Computed values

Q: What does hybrid DFT (HSE06) give for ScCuGa₂ [Cmcm]?
A: The calculated VBM–CBM gap is 0.00 eV.

Q: What does OFR2 give for Ba₂AuCuAs₂ [P-6m2] (at 6 gigapascals)?
A: The calculated VBM–CBM gap is 0.00 eV.

Q: What does hybrid DFT (HSE06) give for Cs₂Hg₂Te₃ [C2/m]?
A: The calculated VBM–CBM gap is 0.87 eV.

Task: estimate the LAK result for ZrCoZn₅ [P4/mmm].
Answer: calculated VBM–CBM gap 0.00 eV

Q: What does TPSS give for ZrTiPd₂Cu₂Al₂ [P-4m2] (+0.75% uniaxial strain parallel to [001])?
A: The calculated VBM–CBM gap is 0.00 eV.

Task: estimate the GW (G0W0 from r2SCAN) result for C4H4Br2 [P-1].
Answer: calculated VBM–CBM gap 5.28 eV

Task: estimate the WC result for Ti₃NbSiC₂ [Cmcm].
Answer: calculated VBM–CBM gap 0.00 eV

Task: estimate the PBE0 result for BaAgN [C2/c] (+1.2% uniaxial strain along [010]).
Answer: calculated VBM–CBM gap 1.85 eV

Task: estimate the hybrid DFT (HSE06) result for La₂PtP₂ [P6₃/mmc].
Answer: calculated VBM–CBM gap 0.00 eV

Task: estimate the hybrid DFT (HSE06) result for Ti₃Ta₃Si₄ [Amm2].
Answer: calculated VBM–CBM gap 0.00 eV

Task: estimate the DFT (PBEsol) result for Mn₃Pt₅ [P2/m] (+1% biaxial strain parallel to (001), zero out-of-plane strain).
Answer: calculated VBM–CBM gap 0.00 eV

Q: What does hybrid DFT (HSE06) give for Ba5In [P4/mmm] (+2% uniaxial strain along [100])?
A: The calculated VBM–CBM gap is 0.00 eV.

Q: What does hybrid DFT (HSE06) give for Ni6Al5Ga [Cmmm]?
A: The calculated VBM–CBM gap is 0.00 eV.

Task: estimate the hybrid DFT (HSE06) result for Mn3Si [Pm-3n] (on the lattice of Mo3Si).
Answer: calculated VBM–CBM gap 0.00 eV
As measured, unstrained Mn3Si (Fm-3m) has a band gap of 0 eV (metallic, no gap).

Task: estimate the WC result for Cd₂Zn₂SeTe₃ [Fmm2] (Fmm2 ordering).
Answer: calculated VBM–CBM gap 0.57 eV

Q: What does hybrid DFT (HSE06) give for Cu4Cd3GeBi4 [P-43m]?
A: The calculated VBM–CBM gap is 0.00 eV.